Computed values

At the DFT (r2SCAN) level, a (100)-oriented BiPd3 surface in Pmma, #51 (11.7 Å slab) shows a surface energy σ of 0.95 J m⁻².

According to MACE-MPA-0 (machine-learned potential), the (11-20) surface of Cr2SbTe6 in P-31m (3.5 Å film) (remark: not the ground state) has a surface energy σ of 0.39 J m⁻².

At the DFT (PBEsol) level, a (110)-oriented RhNbZr2 surface in P4/mmm, #123 (7.0 Å slab) shows a surface energy σ of 2.10 J m⁻².

According to DFT (PBEsol), a (110)-oriented NiPS surface in Pca21, #29 (7.7 Å slab) has a surface energy σ of 1.03 J m⁻².